DFT results

Ti5Pt5Ge3Si2 (R3m), Hf substituting for Ti (site 5 of 5), 20% Hf | HSE06 | lattice constant a 4.199 Å | lattice constant c 51.49 Å | mean distance from the doped site to its 4 nearest neighbours 2.633 Å | change in volume per atom 2.239 %
palladium nickel antimonide PdNiSb (F-43m), Ge at the Sb position, 1 of 8 replaced | r2SCAN | lattice constant a 5.868 Å | mean distance from the doped site to its 4 nearest neighbours 2.459 Å | change in volume per atom -1.453 %
C15 NbCr2 (Fd-3m), Ir substituting for Cr, 1 in 16 | r2SCAN | lattice constant a 6.934 Å | mean distance from the doped site to its 6 nearest neighbours 2.531 Å | change in volume per atom 0.862 %
zirconium aluminum nitride Zr<sub>4</sub>AlN<sub>2</sub> (Cmcm), O at the N position, 1 of 8 replaced | r2SCAN | lattice constant a 3.380 Å | lattice constant b 11.25 Å | lattice constant c 11.65 Å | mean distance from the doped site to its 6 nearest neighbours 2.338 Å | change in volume per atom -0.086 %